First-principles data

PET-OMat-S+D3(BJ) (machine-learned potential) run on Lu2S2BrI in Pmm2 finished: shear modulus (VRH average) = 20.12 GPa, E_VRH = 49.14 GPa, Poisson's ratio (Voigt–Reuss–Hill average) = 0.221
GGA-PBEsol run on AuCsO2 in C2/m finished: lowest zone-center optical phonon frequency (negative if imaginary) = 48.15 cm⁻¹
DFT-LDA run on half-Heusler BiCoHf in F-43m finished: atomic volume = 18.4 Å³/atom
rev-vdW-DF2 run on AuBS2 in I-42d finished: E_form = -0.17 eV atom⁻¹
HSE06 hybrid DFT run on Zr3Li in P63/mmc finished: lowest zone-center optical phonon frequency (negative if imaginary) = -58.94 cm⁻¹
PET-OMat-S (machine-learned potential) run on NaLi2SbBr6 in R-3 finished: atomic volume = 30.0 Å³/atom
r²SCAN+D3(BJ)-ATM run on TiLi2TeO6 in R3 finished: one-third of the trace of the high-frequency dielectric tensor = 3.954, directionally averaged long-wavelength refractive index = 1.988, refractive index difference ne − no = -0.345
GGA-PBEsol run on ZnHg2SeTe2 in Imm2 finished: lowest zone-center optical phonon frequency (negative if imaginary) = 18.69 cm⁻¹